{"compound": "BiVO4", "space_group": "Pbcn", "method": "r²SCAN", "6s-projected electron count per Bi site in the occupied bands": 1.8, "occupied Bi 6s band center relative to the valence band maximum [eV]": -7.87, "6p-projected electron count per Bi site in the occupied bands": 1.1, "occupied Bi 6p band center relative to the valence band maximum [eV]": -3.95, "3d-projected electron count per V site in the occupied bands": 2.9, "occupied V 3d band center relative to the valence band maximum [eV]": -3.35}
{"compound": "USnSe3", "space_group": "P2_1/m", "method": "r2SCAN+rVV10", "6d-projected electron count per U site in the occupied bands": 2.4, "5f-projected electron count per U site in the occupied bands": 2.9, "occupied U 5f band center relative to the valence band maximum [eV]": -0.97, "5s-projected electron count per Sn site in the occupied bands": 1.9, "occupied Sn 5s band center relative to the valence band maximum [eV]": -5.96, "5p-projected electron count per Sn site in the occupied bands": 1.7}
{"compound": "C12H6N4O2Zn", "space_group": "Pc", "method": "r2SCAN+rVV10", "2p-projected electron count per N site in the occupied bands": 3.3, "occupied N 2p band center relative to the valence band maximum [eV]": -4.98, "1s-projected electron count per H site in the occupied bands": 0.7, "occupied H 1s band center relative to the valence band maximum [eV]": -6.10}
{"compound": "MgIn2VO6", "space_group": "P1", "method": "r2SCAN+U", "2p-projected electron count per O site in the occupied bands": 5.0, "occupied O 2p band center relative to the valence band maximum [eV]": -3.39}
{"compound": "GdY3S6", "space_group": "P21/m", "method": "r²SCAN", "5d-projected electron count per Gd site in the occupied bands": 1.7, "4f-projected electron count per Gd site in the occupied bands": 7.1, "occupied Gd 4f band center relative to the valence band maximum [eV]": -4.78, "4d-projected electron count per Y site in the occupied bands": 1.7, "3p-projected electron count per S site in the occupied bands": 4.8, "occupied S 3p band center relative to the valence band maximum [eV]": -2.17}
{"compound": "BaMnCr2O8", "space_group": "P-3m1", "method": "r2SCAN+U", "5p-projected electron count per Ba site in the occupied bands": 5.9, "occupied Ba 5p band center relative to the valence band maximum [eV]": -11.36, "3d-projected electron count per Mn site in the occupied bands": 5.1, "occupied Mn 3d band center relative to the valence band maximum [eV]": -2.18, "3d-projected electron count per Cr site in the occupied bands": 3.9, "occupied Cr 3d band center relative to the valence band maximum [eV]": -4.78}
{"compound": "Bi3Te", "space_group": "Pmmn", "method": "r2SCAN+rVV10", "5p-projected electron count per Te site in the occupied bands": 4.2, "EF-referenced center of mass of the occupied Te 5p partial DOS [eV]": -3.30}
{"compound": "Ge3Ir2Te3", "space_group": "R-3", "method": "r²SCAN", "4s-projected electron count per Ge site in the occupied bands": 1.6, "occupied Ge 4s band center relative to the valence band maximum [eV]": -8.49, "4p-projected electron count per Ge site in the occupied bands": 2.5, "occupied Ge 4p band center relative to the valence band maximum [eV]": -3.52, "5d-projected electron count per Ir site in the occupied bands": 8.0, "occupied Ir 5d band center relative to the valence band maximum [eV]": -3.20}
{"compound": "C9H10EuN3O9", "space_group": "P-1", "method": "r2SCAN+rVV10", "5d-projected electron count per Eu site in the occupied bands": 1.1, "occupied Eu 5d band center relative to the valence band maximum [eV]": -4.31, "4f-projected electron count per Eu site in the occupied bands": 6.2, "occupied Eu 4f band center relative to the valence band maximum [eV]": -1.14, "2p-projected electron count per C site in the occupied bands": 2.5, "occupied C 2p band center relative to the valence band maximum [eV]": -5.03}
{"compound": "Ni-MOF-74 (C8H2Ni2O6)", "method": "r2SCAN+rVV10", "2p-projected electron count per O site in the occupied bands": 4.8, "occupied O 2p band center relative to the valence band maximum [eV]": -4.99}
{"compound": "Au3Ga2Sn", "space_group": "Pmma", "method": "r²SCAN", "5s-projected electron count per Sn site in the occupied bands": 1.7, "EF-referenced center of mass of the occupied Sn 5s partial DOS [eV]": -6.78, "5p-projected electron count per Sn site in the occupied bands": 2.4, "EF-referenced center of mass of the occupied Sn 5p partial DOS [eV]": -3.27}
{"compound": "ZnGa7Al4", "space_group": "P-1", "method": "r²SCAN", "3p-projected electron count per Al site in the occupied bands": 1.9, "EF-referenced center of mass of the occupied Al 3p partial DOS [eV]": -4.80}
{"compound": "Ti4Rh5Ga", "space_group": "P4/mmm", "method": "r²SCAN", "4p-projected electron count per Ga site in the occupied bands": 2.2, "EF-referenced center of mass of the occupied Ga 4p partial DOS [eV]": -4.35}
{"compound": "ScZn4Ga", "space_group": "P6/mmm", "method": "r²SCAN", "4p-projected electron count per Ga site in the occupied bands": 3.2, "EF-referenced center of mass of the occupied Ga 4p partial DOS [eV]": -3.36}
{"compound": "PbTiTeO6", "space_group": "P-31c", "method": "r²SCAN", "6s-projected electron count per Pb site in the occupied bands": 1.9, "occupied Pb 6s band center relative to the valence band maximum [eV]": -5.38, "6p-projected electron count per Pb site in the occupied bands": 0.8, "occupied Pb 6p band center relative to the valence band maximum [eV]": -3.72, "3d-projected electron count per Ti site in the occupied bands": 1.9, "occupied Ti 3d band center relative to the valence band maximum [eV]": -3.75}
{"compound": "CsUTe6", "space_group": "Pnma", "method": "r2SCAN+rVV10", "5p-projected electron count per Cs site in the occupied bands": 6.0, "occupied Cs 5p band center relative to the valence band maximum [eV]": -8.85, "6d-projected electron count per U site in the occupied bands": 2.7, "5f-projected electron count per U site in the occupied bands": 2.9, "occupied U 5f band center relative to the valence band maximum [eV]": -0.86, "5s-projected electron count per Te site in the occupied bands": 1.8}
{"compound": "La2SnF8", "space_group": "C2/m", "method": "r²SCAN", "5d-projected electron count per La site in the occupied bands": 0.9, "occupied La 5d band center relative to the valence band maximum [eV]": -4.30, "4f-projected electron count per La site in the occupied bands": 0.2, "occupied La 4f band center relative to the valence band maximum [eV]": -3.54, "5s-projected electron count per Sn site in the occupied bands": 1.9, "occupied Sn 5s band center relative to the valence band maximum [eV]": -2.97}
{"compound": "La2Pt3In4", "space_group": "Pnma", "method": "r²SCAN", "5s-projected electron count per In site in the occupied bands": 1.1, "EF-referenced center of mass of the occupied In 5s partial DOS [eV]": -5.94, "5p-projected electron count per In site in the occupied bands": 2.1, "EF-referenced center of mass of the occupied In 5p partial DOS [eV]": -3.11}
{"compound": "ScNiGa2", "space_group": "Cmcm", "method": "r²SCAN", "4p-projected electron count per Ga site in the occupied bands": 2.4, "EF-referenced center of mass of the occupied Ga 4p partial DOS [eV]": -3.25}
{"compound": "Mn3Fe(PO4)6", "space_group": "R3", "method": "r2SCAN+U", "2p-projected electron count per O site in the occupied bands": 4.9, "EF-referenced center of mass of the occupied O 2p partial DOS [eV]": -2.92}
{"compound": "Sr2Ag4AuGa3", "space_group": "P-4m2", "method": "r²SCAN", "4p-projected electron count per Ga site in the occupied bands": 2.7, "EF-referenced center of mass of the occupied Ga 4p partial DOS [eV]": -2.32}
{"compound": "Mn3Co4Ga", "space_group": "I4/mmm", "method": "r²SCAN", "3d-projected electron count per Mn site in the occupied bands": 5.8, "EF-referenced center of mass of the occupied Mn 3d partial DOS [eV]": -2.18, "3d-projected electron count per Co site in the occupied bands": 7.9, "EF-referenced center of mass of the occupied Co 3d partial DOS [eV]": -1.78, "4s-projected electron count per Ga site in the occupied bands": 1.3, "EF-referenced center of mass of the occupied Ga 4s partial DOS [eV]": -7.41}
{"compound": "KTlNbCl6", "space_group": "P-31c", "method": "r2SCAN+rVV10", "3p-projected electron count per Cl site in the occupied bands": 5.4, "occupied Cl 3p band center relative to the valence band maximum [eV]": -3.90}
{"compound": "SnCl2F2", "space_group": "P-1", "method": "r2SCAN+rVV10", "5s-projected electron count per Sn site in the occupied bands": 0.8, "occupied Sn 5s band center relative to the valence band maximum [eV]": -7.81, "5p-projected electron count per Sn site in the occupied bands": 0.9, "occupied Sn 5p band center relative to the valence band maximum [eV]": -4.02, "3p-projected electron count per Cl site in the occupied bands": 5.3, "occupied Cl 3p band center relative to the valence band maximum [eV]": -1.16}